First-principles data

ordered NbW0.5Mo0.5 (space group Cmmm), (010) facet, 6.8 Å film by PBE -> DOS near EF (about ±0.2 eV) 1.074 states/eV per atom
Sr3Zr2SnO9 (space group Cmmm) by PBEsol -> ΔHf -3.2 eV atom⁻¹
MoTiS4 (space group Cm), 2D form, 1 layer by PBEsol (remark: doubtful: it includes the strain energy of another functional's geometry) -> ΔHf -1.0 eV atom⁻¹
WTiO5 (space group Pmn2_1), (100) facet, 3.8 Å film by r²SCAN -> avg. NN distance rNN 1.771 Å, slab thickness between the outermost nuclei 3.047 Å, minimum atomic pair distance r_min 1.715 Å
NiAl, (110) film, about 8 Å thick, with Mn for the outermost Al by PBEsol -> magnetic moment 1.0 μ_B/atom
MgSiO3 (space group R3c), (11-20) surface, 4.9 Å film by PBEsol -> EA 3.4 eV
LaAgF4 (space group R-3m) by PBEsol+D3(BJ) -> V/N 16 Å^3/atom
AlZnPdSc (space group F-43m) by PET-OMAD-S (machine-learned potential) -> V/N 16 Å^3/atom
Rh2WTi (space group P4/mmm), (110) facet, 9.8 Å film by PBEsol -> avg. NN distance rNN 2.599 Å, slab thickness between the outermost nuclei 8.365 Å, minimum atomic pair distance r_min 2.498 Å
2H-tungsten(IV) telluride, 2D form, 1 layer by rev-vdW-DF2 -> hole effective mass (harmonic mean over directions) 0.423 mₑ
ordered In0.6Al0.4P0.6As0.4 (space group Cm), (010) facet, 6.1 Å film by HSE06@PBE -> theoretical band-gap energy 1.1 eV
ordered CdS0.5Te0.5 (space group R3m), neutral interstitial Te, 28-atom cell, from the pure elements by PBEsol -> formation enthalpy 1.5 eV